[PBEsol + spin-orbit coupling] RhTe (P63/mmc): phonon energy below which half of the resistivity at 77 K lies = 9.6 meV
[r2SCAN] Sr3Ir4Sn4 (I-43m): phonon energy below which half of the resistivity at 77 K lies = 11 meV